First-principles data

LDA predicts that In2GaAlAs3P (Cm) (remark: doubtful: it includes the strain energy of another functional's geometry) has an energy of mixing from In2GaAlAs4 and In2GaAlP4 in the Cm structure of 5.272 meV/atom.